First-principles data

PBEsol gives PdRuSi2Zr (I-4m2, tetragonal) a bulk elastic modulus of 196 GPa.
MACE-MPA-0 (machine-learned potential) gives BeHg4S4Se (R3m, rhombohedral) a bulk elastic modulus of 54 GPa.
PBEsol gives Mo2Ta2V (R-3m, rhombohedral) a bulk elastic modulus of 231 GPa.
PET-MAD-S 1.6 (machine-learned potential) gives TiPd2Sn (I4/mmm) a bulk elastic modulus of 136 GPa.
HSE12 predicts that CuNiTaW (Pmmm, orthorhombic) has a bulk elastic modulus of 230 GPa.
PBEsol predicts that AlGeO8Sc3 (Cm, monoclinic) has a bulk elastic modulus of 138 GPa.
r2SCAN predicts that wurtzite MgS (P63mc) (started as wurtzite) has a bulk elastic modulus of 61 GPa. Experiment gives MgS (Fm-3m) a bulk modulus of 78.9 GPa.
r2SCAN+rVV10 gives Ge2InSbSe5 (R3m, rhombohedral) (remark: doubtful: differences from other cells or methods may come from unequal k-meshes, smearings or other settings) a bulk elastic modulus of 35 GPa.
PET-OMAD-S (machine-learned potential) predicts that GaO7Si2Y (C2, monoclinic) has a bulk elastic modulus of 149 GPa.
PBEsol predicts that NaTlSe2 (P-6m2) has a bulk elastic modulus of 28 GPa.
MACE-MPA-0 (machine-learned potential) gives AsAuO2Ti4 (P-6m2, hexagonal) (remark: doubtful: it relaxed to a cell whose proportions differ from the given one's by over 8%) a bulk elastic modulus of 158 GPa.
MACE-MPA-0 (machine-learned potential) predicts that TiNb2Sn (P42/mmc) (remark: doubtful: the cell is unstable against strain in DFT) has a bulk elastic modulus of 138 GPa.
PET-MAD-S 1.6+D3(BJ) (machine-learned potential) gives In3Ga2Sb5 (Cm) a bulk elastic modulus of 46 GPa.
MACE-MPA-0 (machine-learned potential) predicts that AuIn2Pd3 (Amm2, orthorhombic) has a bulk elastic modulus of 110 GPa.
MACE-MPA-0 (machine-learned potential) gives Cu5Ga (Cmmm) a bulk elastic modulus of 124 GPa.
PBEsol gives Ba4CoCuO6 (C2/m, monoclinic) a bulk elastic modulus of 84 GPa.
PET-OMAD-S (machine-learned potential) gives AlInMg4Pt2 (P-6m2, hexagonal) a bulk elastic modulus of 90 GPa.
GFN1-xTB (tight binding) predicts that Cu2HgBr2ClI (P1) has a bulk elastic modulus of 19 GPa.
PET-MAD-S 1.6 (machine-learned potential) gives LaAu4In2 (I4/mmm) a bulk elastic modulus of 90 GPa.
PBEsol predicts that CaNPt (P4/mmm, tetragonal) has a bulk elastic modulus of 115 GPa.
PBEsol predicts that BeHgMg2S6Zn2 (C2, monoclinic) has a bulk elastic modulus of 70 GPa.
HSE06 predicts that BaPtSn2Si (I4mm) has a bulk elastic modulus of 77 GPa.
PET-OMat-S (machine-learned potential) predicts that Al3As2Bi5In4 (R3m, rhombohedral) has a bulk elastic modulus of 37 GPa.
SevenNet-0 (machine-learned potential) predicts that Cd2GaLiS4 (I-42m, tetragonal) has a bulk elastic modulus of 42 GPa.
PBEsol gives Ni4AuGa3 (P4/mmm) a bulk elastic modulus of 182 GPa.
MACE-MPA-0 (machine-learned potential) predicts that Cu3Se2 (R32, rhombohedral) has a bulk elastic modulus of 56 GPa.
r2SCAN+rVV10 predicts that GeIn2PbTe2 (Cm, monoclinic) has a bulk elastic modulus of 28 GPa.
PET-MAD-S 1.6+D3(BJ) (machine-learned potential) gives ScGaAlN3 (I4mm) a bulk elastic modulus of 232 GPa.
PET-OMat-S (machine-learned potential) gives AuLa2Pt (R-3m, rhombohedral) a bulk elastic modulus of 60 GPa.
PET-OMAD-S (machine-learned potential) gives SrPd2GaP (I4mm) a bulk elastic modulus of 86 GPa.
PET-MAD-S 1.6 (machine-learned potential) predicts that Pd2PtZn (Pmmm, orthorhombic) has a bulk elastic modulus of 174 GPa.
PBEsol gives CaINSr (P63mc, hexagonal) a bulk elastic modulus of 51 GPa.